Calculated properties

## zinc blende AlN with In on 4.17% of the cation sites and Y on 4.17% of the cation sites, stress-free, one quasi-random Al44In2Y2N48 cell
r2SCAN results
remark: not checked against measurements
energy difference from the wurtzite phase, E − E<sub>wurtzite</sub>: 50.8 meV per formula unit

## α-cristobalite SiO<sub>2</sub> (101) with silanol number α<sub>OH</sub> = 4.9 nm⁻² (single silanols), C atom (in CH2Zn; bonded to 2 H and Zn) of the adsorbed product of the step O-ZnMe* + H → O-Zn(CH2)* + H2 (earlier: ZnMe2 binds at O-H and loses Me as CH4), coverage = 0.61/nm2
PBEsol ΔSCF on r²SCAN+rVV10 geometries results
remark: its lab check passed, but had no case like this; the product may have lower forms; less sure, as electrons probably drifted into a level that the hole pulls down; about the mean of a spin-split line
C 1s core ionization energy (relative to the vacuum level of the surface with no adsorbate, calibrated using one experimental peak): 290.21 eV

## 3R-MoS2 (R3m), K on Mo's site
r²SCAN+rVV10 with HSE06 band edges results
remark: a charge may not be stable; a further charge may be stable
lowest stable defect charge state: -3 e

## HfZrO4 (Pc), La on Zr's site next to Sr on Hf's site, an ordered alloy, in its lowest form at each charge
r2SCAN results
remark: the pair may not be bound; its two charges lie on unlike sites or axes; not checked against measurements
(3-/1-) charge transition level above the VBM: 0.62 eV
d(E<sub>T</sub> − E<sub>V</sub>)/dp, -1/-3 level: 5 meV/GPa
pressure coefficient of E<sub>C</sub> − ε(-1/-3): 8 meV/GPa

## clean AlN(10-10) surface, etch step COF2(g) → COF (on 1 Al and 1 N) + F (on 1 Al), with the surface's Al-N formed, and Al-N parted (COF2 breaking its C-F bond), 0.93 nm² supercell
RPBE//r²SCAN+rVV10 results
remark: not checked against measurements; crowded by its periodic images
reaction energy from separated reactants to product: -4.14 eV

## uncovered (110) face of molybdenum, band of the umbrella of CH3 bonded to C (mixed with the antisymmetric deformation of CH3 bonded to C; the lower in wavenumber of 2 such; 2 modes per cell) at the reacting site after the step ZnEt2 → ZnEt* + Et*, 1.1 nm² supercell
r²SCAN+rVV10 results
remark: the product may have lower forms
band composition (share of the assigned motion): 76 %

## OsAl (Pm-3m, No. 221), iridium impurity atoms dissolved, chemical-potential range limited by precipitation of the pure elements or by vacancies forming spontaneously, without other compounds as competing phases
r2SCAN results
remark: this method missed its lab check; this route is in doubt
equilibrium activation energy Q for diffusion via Os vacancies in the Os-rich limit, measured from its lowest-energy site: 4.34 eV
Q (V_Al mechanism, equilibrium, Os-rich, from the most stable site): 8.49 eV
Q (V_Os mechanism, equilibrium, Al-rich, from the most stable site): 3.45 eV
equilibrium activation energy Q for diffusion via Al vacancies in the Al-rich limit, measured from its lowest-energy site: 11.14 eV

## bilayer of GaSe-type GaInTe2 (Te-In-Ga-Te from the bottom) on GaSe-type GaInTe2 (Te-Ga-In-Te from the bottom) in AbbA BaaB stacking, atomic planes listed from the bottom, A/B/C for anions and a/b/c for cations
rev-vdW-DF2 results
remark: not checked against measurements; sensitive to the choice of valence shells
vdW gap d<sub>vdW</sub> (atomic plane to atomic plane): 3.329 Å

## the reaction CH3CH* → CH3* + CH* on Rh(100)
optB88-vdW//rev-vdW-DF2 results
remark: not checked against measurements
ΔE<sub>rxn</sub> (species adsorbed separately): -0.43 eV

## monolayer WS<sub>2</sub>, one impact of a neutral 15 eV Ar atom, impact along the surface normal, target point offset 0.1 Å from the center of the largest top-layer opening, initial lateral distances 1.73 and 1.87 Å to top S atoms, substrate temperature 0 K, depths referenced to the highest host atom, positive inward
r²SCAN molecular dynamics results
remark: one trajectory, not a mean
instantaneous projectile kinetic energy (t = 1.3 fs): 15.02 eV
instantaneous projectile kinetic energy (t = 8.9 fs): 14.86 eV
instantaneous projectile kinetic energy (t = 16.7 fs): 13.85 eV
instantaneous projectile kinetic energy (t = 25 fs): 10.25 eV
instantaneous projectile kinetic energy (t = 33.3 fs): 4.85 eV
instantaneous projectile kinetic energy (t = 39.1 fs): 2.02 eV

## H<sub>2</sub> on Ir(211) at an initial Cp coverage of 2.2 nm⁻², 1.82 nm² surface supercell
r²SCAN+rVV10//rev-vdW-DF2 results
remark: the same calculation in rev-vdW-DF2 missed its lab check on clean surfaces; it may split as it lands
adsorbate binding energy (negative = attractive): -0.13 eV

## gaseous SnH2(OMe)2, name: dihydridodimethoxotin
binary-encounter-Bethe (BEB) theory on G0W0 levels//ωB97X-D3(BJ) results
remark: not checked against measurements
total cross section for ionization by electron impact at 12 eV: 0.423 Å²
total cross section for ionization by electron impact at 15 eV: 1.72 Å²
total cross section for ionization by electron impact at 20 eV: 4.90 Å²
total cross section for ionization by electron impact at 30 eV: 9.50 Å²
total cross section for ionization by electron impact at 50 eV: 13.3 Å²
total cross section for ionization by electron impact at 70 eV: 14.2 Å²